Simulation summary

Q: What does rev-vdW-DF2 give for the band of the bend of OH bonded to Si (mixed with the Si-O stretch of OH bonded to Si; motion of the slab's own bonds; the lower in wavenumber of 2 such; 4 modes per cell) at the reacting site after the step O-H* + HfCp2Cl2 → O-Hf(C5H5)2Cl* + HCl on (101) surface of α-cristobalite SiO2 with 4.9 Q³ silanols/nm² (computational cell 1.6 nm² in area) (remark: not checked against measurements; the product may have lower forms)?
A: The IR band intensity per simulation cell (electric field along the surface normal) is 57 km/mol.

Task: estimate the r²SCAN result for an O atom (bonded to 1 In, 1 Ga and 2 Zn; 3.51 Å from the defect) at interstitial H (charge +1; as a hydroxyl; nearest metals Zn at 2.3 Å, Zn at 2.4 Å, Zn at 2.8 Å, Zn at 2.9 Å and In at 2.9 Å) in amorphous multicomponent oxide with In, Ga and Zn cations in a mole ratio of 1:3:6 (remark: not checked against measurements; a learned potential made the glass; without the cell's charged background, about 0.2 eV higher per unit of positive charge; with the core hole its sign may differ).
Answer: initial-state ΔBE(O 1s) vs. the O mean in the defect-free film 0.60 eV and O 1s BE shift (initial state only, same atom, defective minus pristine) 0.02 eV

Task: estimate the HISS result for N_O + H near the interface of amorphous SiO2 on amorphous InGaZnO4 (at a depth of 1.3 Å in amorphous InGaZnO4 from interface 1) (remark: one site in one model; the passivant doesn't stay bonded at the defect; its depth differs with its charge; not checked against measurements).
Answer: E_bind of H (isolated-atom reference, positive = stable against loss of the atom), same charge +1 with and without the atom 5.29 eV

Task: estimate the r²SCAN+rVV10 on rev-vdW-DF2 geometries result for an ordered monolayer of the thiol C12H10S (R-SH → RS* + H*, R = biphenyl-4-yl, H* on a surface anion) on bare (10-10) surface of AlN (remark: not checked against measurements; a small difference, which magnifies errors).
Answer: ΔE per added molecule (2.59 → 3.24 molecules/nm², ΔE < 0 favorable) -4.0 eV and ΔE per added molecule (3.24 → 4.32 molecules/nm², ΔE < 0 favorable) -3.4 eV

Q: What does r²SCAN + Kubo-Greenwood on PBEsol geometries give for Sn randomly substituted for Al in Al (aluminum) (Fm-3m, no. 225) (N_defects/N_sites = 12.0/100, static ions, directional average)?
A: The ρ0 is 3.9 μΩ cm and the ρ_res/c (c = defect concentration) is 0.32 μΩ cm per % of sites.

Q: What does PBEsol on HSE06 geometries give for a nearest-neighbor Zn_{Ga}–Vac_{As} pair in zinc-blende gallium arsenide (charge -1, spin 1/2, about Cs symmetry, nucleus: Ga with 4 As at 2.45 to 2.46 Å, 4.14 Å from the atom with the most spin, mean of 2 alike) (remark: this charge is never the stable one)?
A: The atomic spin population (Voronoi partitioning) is 0.027 electrons.

Task: estimate the r²SCAN+rVV10 result for the reaction NH3(g) → NH2* + H* (dissociative adsorption; NH2 goes to the In atom and H to the P atom) at the two atoms of one dimer (bare In and bare P) on clean InP(001)-2×4 with mixed dimers (simulation box cross-sectional area: 2.77 nm2).
Answer: TS bond length of the new N-In bond 2.17 angstrom, TS bond length of the new H-P bond 1.56 angstrom, saddle-point distance R(N···H) of the bond broken in the reaction 1.64 angstrom and lower bound on the imaginary barrier frequency ω‡ 827 cm⁻¹

Q: What does a mean-field microkinetic model on optB88-vdW//rev-vdW-DF2 (worse than guessing on published processes) give for thermal-mode ALD of TaSi2, step 1 TaF5, step 2 SiH2Cl2, on the Si-terminated TaSi2(10-12) growth surface (doses: 10 Pa for 2 s then 100 Pa for 10 s, with 5 s purges) (remark: this model missed its lab check; some by-products' volatility is assumed; saturation is unsure, as dense layers rebuild the surface; self-limited growth; the amount may depend on the film's assumed reach)?
A: The net Si atom uptake per ALD cycle at 200 °C is 10 atoms/nm², the net Ta atom uptake per ALD cycle at 200 °C is 5.4 atoms/nm², the net Si atom uptake per ALD cycle at 300 °C is 5.5 atoms/nm², the net Ta atom uptake per ALD cycle at 300 °C is 2.8 atoms/nm², the net Si atom uptake per ALD cycle at 400 °C is 5.5 atoms/nm² and the net Ta atom uptake per ALD cycle at 400 °C is 3.2 atoms/nm².

Q: What does B2GP-PLYP-D3(BJ)//ωB97X-D3(BJ) give for the gas-phase dissociation CoCp(CO)(SMe2) → Co(CO)(SMe2) + Cp (remark: not checked against measurements; the double hybrid and the other functionals disagree; a ground state's spin is unsure; spin-contaminated; an electronic state is unsure)?
A: The bond dissociation energy at 0 K is 4.71 eV.

Q: What does r²SCAN give for a Ti atom (bonded to 5 N at 2.08 to 2.14 Å and 1 O at 2.09 Å; bonded to the added O; 2.1 Å into the electrode from the electrode's outer plane) at O on N's site (in the electrode's outer plane) in a stack of TiN(001)/m-ZrO2(010)/TiN(001) stack (remark: one small model of the interface; the stack has a lower, rebuilt form; the stack's own moments are left out)?
A: The ground-state net Bader charge on the titanium atom is 1.85 e.

Task: estimate the LAK on r²SCAN geometries result for an In atom (neighbours O at 2.07, 2.08, 2.09, 2.24, 2.25 and 2.41 Å; nearest metal Ga at 3.09 Å; 7.07 Å from the defect) at an O vacancy holding one H (charge 0; as H on metal; the missing O was bonded to 1 In and 2 Ga; nearest metals Ga at 1.7 Å, In at 2.2 Å, Ga at 2.4 Å, Ga at 3.4 Å and Ga at 3.8 Å) in amorphous In-Ga-Zn oxide (In:Ga:Zn = 2:3:1) (remark: not checked against measurements; a learned potential made the glass; the isotropic part lacks core polarization; this form is never the stable one in HSE06).
Answer: ¹¹⁵In Fermi contact hyperfine coupling 64.1 MHz, principal hyperfine parameter Aii of ¹¹⁵In (smallest in magnitude) 59.6 MHz, ¹¹⁵In hyperfine coupling tensor principal component (intermediate in magnitude) 60.5 MHz and ¹¹⁵In A-tensor principal value (largest by absolute value) 72.3 MHz

Task: estimate the optB88-vdW//rev-vdW-DF2 result for the reaction MoOCl4(g) + 4 SiH2I2(g) → MoSi2(s) + SiCl4(g) + SiI2(g) + H2O(g) + 6 HI(g) (remark: this method missed its lab check, putting depositions too far uphill).
Answer: electronic reaction energy ΔEr 1.86 eV, Gibbs reaction energy at 200 °C, all gases at 1 bar each -0.51 eV, Gibbs reaction energy at 300 °C, all gases at 1 bar each -0.98 eV and Gibbs reaction energy at 400 °C, all gases at 1 bar each -1.44 eV

Q: What does optB88-vdW//rev-vdW-DF2 give for MoOCl4* → MoOCl3* + Cl* on Mo(321) precovered with 10.8 O/nm² (slab area 1.11 × 10⁻¹⁴ cm² per cell) (remark: the same calculation in rev-vdW-DF2 missed its lab check on clean surfaces' barriers; the barrier may be too high, as the path starts above the reactants' lowest state; the layer rearranges into a higher form than its reference, and a lower one may exist; any barrier to entering the layer is left out)?
A: The Ea,app (from the gas-phase reactant) is -2.46 eV.

Q: What does a mean-field microkinetic model on RPBE//rev-vdW-DF2 (worse than guessing on published processes) give for thermal Ni(CH2CHCH2)2–Si3H8 ALD of NiSi onto a NiSi(010) slab terminated by both Ni and Si (axes b < a < c) (doses: 10 Pa for 2 s then 100 Pa for 10 s, with 5 s purges) (remark: this model missed its lab check; growth from the precursor alone may be false; the precursor already loosens a ligand as it lands; the model has no sink for the precursor's carbon, so any that stays limits growth; saturation is unsure, as dense layers rebuild the surface; unlimited, CVD-like growth from an endless supply of gas, with solid C favoured; the amount may depend on the film's assumed reach; the precursor alone deposits more if its residues can form a compound)?
A: The net Ni atom uptake per ALD cycle at 300 °C is 11 atoms/nm², the net Si atom uptake per ALD cycle at 300 °C is 12 atoms/nm², the net Ni atom uptake per ALD cycle at 400 °C is 320 atoms/nm² and the net Si atom uptake per ALD cycle at 400 °C is 320 atoms/nm².

Task: estimate the r²SCAN+rVV10 result for tetragonal (P42/nmc) Hf0.5Zr0.5O2 with Ta on 12.5% of the cation sites and N on 6.25% of the anion sites (stress-free, one quasi-random Hf14Zr14Ta4O60N4 cell) (remark: not checked against measurements; the tetragonal cell is distorted, and is tetragonal only on average; the atoms moved further after the cell was relaxed, which leaves some stress).
Answer: orientationally averaged ε∞ 5.21

Task: estimate the DD-r²SCAN + one-dimensional multiphonon theory with HSE06 coupling result for the Co_{Si} defect in sinoite (disilicon dinitride oxide) (total magnetic moment 6 μB for q = +1 and 5 μB for q = 0) (remark: from an extrapolated curve; near or past the s-wave limit, so it only shows fast capture; such values missed their lab check badly, and real capture can be far faster).
Answer: hole capture cross section by direct multiphonon emission at 300 K for the defect in charge state 0 5.6e-14 cm²

Task: estimate the HSE result for Pt adsorbed on free-standing monolayer 1T-ZrSe2 (remark: such values missed their lab check).
Answer: charge-state transition level (0/−) referenced to the VBM 1.21 eV, charge-state transition level (0/−) under the CBM -0.01 eV and ε(0/-1) vs. vacuum -4.97 eV

Task: estimate the HSE06 on r²SCAN geometries result for an O atom (bonded to 3 Ga and 1 Zn; to 2 Ga and 1 Zn without the defect; 2.67 Å from the defect) at an O vacancy with one H 2.2 Å away (charge -1; as H on metal; the missing O was bonded to 2 Ga and 1 Zn; the metals nearest to the vacant site are Ga at 1.2 Å, Zn at 1.9 Å, Ga at 2.4 Å, Ga at 2.7 Å and Zn at 3.1 Å) in amorphous Ga-Zn mixed oxide with a molar Ga-to-Zn ratio of 2:1 (remark: such values missed their lab check; a learned potential made the glass; metals trap two of the electrons).
Answer: ¹⁷O QCC (C_Q) 2.49 MHz

Q: What does r²SCAN+rVV10 with HSE06 band edges give for the Na_{Mo} defect in α-molybdenum ditelluride (remark: a charge may not be stable; a further charge may be stable)?
A: The upper limit of the stable charge-state range is 1 e.

Q: What does optB86b-vdW on r²SCAN geometries give for Zn migration by the vacancy mechanism in NiSi2 (Fm-3m) (on Si's site, paired with a vacancy of Si) (remark: not checked against measurements)?
A: The vacancy–solute binding energy, positive for attraction is -0.18 eV.

Q: What does r²SCAN give for a Ga atom (bonded to 4 O; 3.88 Å from the defect) at an O vacancy holding one H (charge -1; as H on metal; the missing O was bonded to 4 Zn; nearest metals Zn at 1.6 Å, Zn at 1.7 Å, Zn at 1.7 Å, Zn at 2.2 Å and Zn at 3.5 Å) in amorphous Ga-Zn mixed oxide with a molar Ga-to-Zn ratio of 1:5 (remark: not checked against measurements; a learned potential made the glass; metals trap two of the electrons, and in HSE06 such forms are almost never as stable as charge +1; without the cell's charged background, about 0.2 eV higher per unit of positive charge; with the core hole its sign may differ)?
A: The initial-state ΔBE(Ga 1s) vs. the Ga mean in the defect-free film is 0.11 eV and the Ga 1s BE shift (initial state only, same atom, defective minus pristine) is -0.02 eV.

Q: What does r²SCAN ΔSCF give for an O atom (neighbours Zn at 1.89 Å (which has 3 O), Zn at 2.07 Å (4 O), In at 2.29 Å (6 O), In at 2.32 Å (5 O); 2.3 Å from the defect) at an O vacancy (charge 0; the missing O was bonded to 5 Zn; nearest metals Zn at 1.7 Å, Zn at 1.8 Å, Zn at 2.0 Å, Zn at 2.1 Å and Zn at 2.5 Å) in amorphous In-Zn mixed oxide with a molar In-to-Zn ratio of 1:2 (remark: not checked against measurements; a learned potential made the glass; it may ionize in a larger cell)?
A: The O 1s core-level shift (CLS) from the mean O binding energy in the pristine film is 0.05 eV.

Task: estimate the r²SCAN result for a Zn atom (neighbours O at 1.93, 1.98, 2.07 and 2.08 Å; nearest metal Zn at 2.81 Å) in amorphous Ga-Zn mixed oxide with a molar Ga-to-Zn ratio of 1:2 (melt-quench model no. 6, without defects) (remark: not checked against measurements; a learned potential made the glass).
Answer: initial-state ΔBE(Zn 1s) vs. the Zn mean in the defect-free film 0.51 eV

Q: What does PBEsol on r²SCAN geometries give for Li substituted at the Ta position in non-crystalline TaB2 (mean across local environments, one per site) (remark: not checked against measurements; a learned potential made the glass; sites were chosen for an easy hop of the host's atom)?
A: The binding energy to a neighboring Ta vacancy (positive = attractive) is -0.11 eV, the Em into a neighbouring V_Ta is 0.41 eV and the difference in vacancy-mediated diffusion activation energy from Ta self-diffusion, taken as barrier difference less vacancy binding energy is -1.78 eV.

Q: What does r²SCAN molecular dynamics give for the recoil ejection of H from the surface of Si(111):H (one H per top Si atom) plus 10.4 nm⁻² of extra H (one trajectory with 3.809 eV imparted along the outward normal to the topmost atom, H, held to the surface by 1 H-Si bond, 1.15 nm² surface cell at 0 K)?
A: The E_kin,⊥ of the H atom at 2.11 fs is 2.64 eV, the E_kin,⊥ of the H atom at 4.92 fs is 1.17 eV, the E_kin,⊥ of the H atom at 9.26 fs is 0.51 eV and the E_kin,⊥ of the H atom at 14.45 fs is 0.27 eV.

Task: estimate the PBE0-D3(BJ) on r²SCAN+rVV10 geometries result for one Ar atom in MgAl2O4 (amorphous) (remark: not checked against measurements; a learned potential made the glass; in some cells a lower path may be missing).
Answer: energy barrier for permeation from the gas phase to the highest saddle point on the most favourable path through the glass, median across 5 simulation cells 4.42 eV and median Ea for diffusion (highest transition state on the easiest route through the glass vs. the most stable site, n = 5 cells) 3.36 eV

Task: estimate the r²SCAN+rVV10//rev-vdW-DF2 result for CH3CH2OH adsorbed on Ir(111) precovered with 1.9 (Cp) per nm² (1.61 nm² cell) (remark: the same calculation in rev-vdW-DF2 missed its lab check on clean surfaces; the layer has a lower arrangement that the search missed; the clean surface's cell may differ in width; it binds differently on the clean surface).
Answer: change in E_ads with respect to the pristine surface (positive = less strongly bound) 0.14 eV

Q: What does HSE06-D3(BJ)//r²SCAN+rVV10 give for the reaction AsH2C(CH3)3(g) + Cl* → AsHC(CH3)3* + HCl(g) (exchange with a surface group; the molecule's H atom bonds to the surface group's Cl atom, and the rest of the molecule stays on the surface) at a surface In atom at the trench's edge on β2(2×4) InAs (001) slab with an otherwise bare surface (H bonded to a neighbouring As, A = 2.96 nm² per cell) (remark: not checked against measurements)?
A: The reactant adsorption energy (negative if bound) is -1.31 eV, the reaction energy from separated reactants to separated products is 0.67 eV, the reaction energy to the adsorbed product state, referenced to the separated reactants, before desorption is 0.05 eV and the desorption energy of the volatile product is 0.62 eV.

Task: estimate the r²SCAN on HSE06 geometries result for the Ti_{i} defect in diamond-cubic germanium (at the measured lattice, charge +1, spin 3/2, about Td symmetry, nucleus: Ge with 4 Ge at 2.44 to 2.45 Å, 4.71 Å from the atom with the most spin, mean of 12 alike).
Answer: atomic spin population (Voronoi partitioning) 0.003 electrons

Q: What does r²SCAN+rVV10 give for the reaction Si-O + HBr → Si-Br + H-O of one molecule with one Si-O bond in Hf2Si2O5N2 (amorphous) (attack on Si bonded to 3 O and 1 N, cleaving one 1.61 Å bond to O that bridges 2 Si at 176°, site chosen for low TS energy) (remark: barely checked against measurements; a learned potential made the glass; other bonds change too; probably about 0.2 eV too low, to judge by coupled cluster on molecules; the search is unsure in glasses with a metal; includes the molecule's move from another atom, where it may react more easily; the attacked bond doesn't fully break)?
A: The activation energy relative to the molecule's lowest-energy state next to the bond is 0.63 eV.

Task: estimate the transition-state theory on HSE06-D3(BJ)//r²SCAN+rVV10 result for the reaction Cl* + H* → HCl(g) (recombinative desorption) at neighbouring atoms of two dimers in one row (Si-Cl and Si-H) on otherwise H-covered Si0.25Ge0.75(001)-2×1 (2.51 nm² cell) (remark: r2SCAN+rVV10 missed its lab check on barriers; a lower path may exist; one random arrangement of the alloy; the products lie above the transition state).
Answer: common logarithm of the reaction rate constant over the barrier (s⁻¹) at T = 300 °C -12.1, common logarithm of the reaction rate constant over the barrier (s⁻¹) at T = 400 °C -8.2 and common logarithm of the reaction rate constant over the barrier (s⁻¹) at T = 500 °C -5.3

Q: What does HSE give for an O vacancy with one H 2.7 Å away (charge 0; as H on metal; the missing O was bonded to 2 In and 2 Ga; the metals nearest to the vacant site are In at 1.9 Å, Ga at 2.1 Å, In at 2.2 Å, Ga at 2.5 Å and Ga at 3.6 Å) in amorphous In-Ga mixed oxide with a molar In-to-Ga ratio of 2:1 (remark: not checked against measurements; a learned potential made the glass)?
A: The energy relative to the average of the two neighboring charge states (positive if this form is never stable) is 1.66 eV.